First-principles data

crystal	case	method	remark	E_f (q = +1) [eV]
F on O's site in amorphous In-Zn oxide (In:Zn = 1:5)	mean over 3 sites with 4 Zn around the defect's anion, Fermi level at the conduction band minimum, against ½F2 and ½O2	hybrid DFT (HSE06)	a learned potential made the glass; not checked against measurements	-1.07
F on O's site in amorphous In-Ga-Zn oxide (In:Ga:Zn = 1:2:1)	at an O site originally bonded to Ga at 1.84 Å, Ga at 1.93 Å, In at 2.10 Å, Zn at 2.30 Å, Fermi level at the conduction band minimum, against ½F2 and ½O2	DFT (r2SCAN)	a learned potential made the glass; not checked against measurements; one site in one model	-0.69